First-principles data

[harmonic transition-state theory on RPBE//rev-vdW-DF2] decomposition of adsorbed HCOOH to adsorbed HCO and adsorbed OH on the Mo(321) surface: log10 of the forward rate constant in s⁻¹ at 200 °C = 7.7, log10 of the forward rate constant in s⁻¹ at 300 °C = 8.6, log10 of the forward rate constant in s⁻¹ at 400 °C = 9.3, log10 of the site-normalized backward rate constant in s⁻¹ at unit coverages, 300 °C = -6.4, log10 of the reactive sticking coefficient at 300 °C = -0.1
[harmonic transition-state theory on r2SCAN+rVV10//rev-vdW-DF2] *CH₃CNC + *O → *CH₂CNC + *OH on Ru(101̄5) (remark: the same calculation in rev-vdW-DF2 missed its lab check on barriers): log10 of the forward reaction rate per site in s⁻¹ at unit coverages and 200 °C = -4.3, log10 of the forward reaction rate per site in s⁻¹ at unit coverages and 300 °C = -1.3, log10 of the forward reaction rate per site in s⁻¹ at unit coverages and 400 °C = 0.8, log10 of the site-normalized backward rate constant in s⁻¹ at unit coverages, 300 °C = 1.3
[harmonic transition-state theory on RPBE//rev-vdW-DF2] Ir(111) surface reaction step IrF₆(s) + BH₂(s) → IrF₅(s) + BH₂F(s), with (s) denoting an adsorbed surface species (remark: a reactant or product has no intact minimum; further bonds break past the saddle): log10 of the forward reaction rate per site in s⁻¹ at unit coverages and 200 °C = 9.6, log10 of the forward reaction rate per site in s⁻¹ at unit coverages and 300 °C = 10.1, log10 of the forward reaction rate per site in s⁻¹ at unit coverages and 400 °C = 10.5
[harmonic transition-state theory on optB88-vdW//rev-vdW-DF2] the reaction CH2CNHCH* → CH2CNHC* + H* on Rh(111) (remark: the same calculation in rev-vdW-DF2 missed its lab check on barriers): log10 of the forward rate constant in s⁻¹ at 200 °C = 4.9, log10 of the forward rate constant in s⁻¹ at 300 °C = 6.3, log10 of the forward rate constant in s⁻¹ at 400 °C = 7.4, log10 of the site-normalized backward rate constant in s⁻¹ at unit coverages, 300 °C = 7.5